First-principles data

O'3-NaNiO2 [C2/m] was studied in r2SCAN+U, where its elastic constant C<sub>44</sub> equals 72.3 GPa, its elastic constant C<sub>55</sub> equals 73.2 GPa, its elastic constant C<sub>66</sub> equals 87.4 GPa, its elastic constant C<sub>15</sub> equals 0.5 GPa, its elastic constant C<sub>25</sub> equals 21.8 GPa and its elastic constant C<sub>35</sub> equals 10.4 GPa.
CsSnSe<sub>3</sub> [P-1] was studied in r2SCAN+rVV10, where its elastic constant C<sub>24</sub> equals 4.5 GPa, its elastic constant C<sub>25</sub> equals -1.0 GPa, its elastic constant C<sub>26</sub> equals -2.2 GPa, its elastic constant C<sub>34</sub> equals -3.1 GPa, its elastic constant C<sub>35</sub> equals 3.2 GPa and its elastic constant C<sub>36</sub> equals 1.1 GPa.